First-principles data

r2SCAN predicts that ZnWSiN₄ [Cmcm, no. 63] has a theoretical energy gap of 0.0 eV.
r²SCANh gives Li₇Mg₇AlP₈ [F4̄3m, no. 216] a theoretical energy gap of 2.4 eV.